Computed values

(001) ullmannite-type PdSSb surface (space group P2<sub>1</sub>3), slab thickness = 9.4 Å
functional: PET-OMAD-S (machine-learned potential)
surface energy: 0.53 J/m2

Ga3As2Sb (space group Imm2), (010) surface, 12.4 Å film
functional: MACE-MPA-0 (machine-learned potential)
surface energy: 0.56 J/m2

BaAgAs (space group P63/mmc), (11-20) surface, 4.5 Å film
functional: MACE-MPA-0 (machine-learned potential)
surface energy: 0.65 J/m2

(010) monoclinic HfO<sub>2</sub> surface (space group P2<sub>1</sub>/c), slab thickness = 7.7 Å
functional: DFT (PBEsol)
surface energy: 2.73 J/m2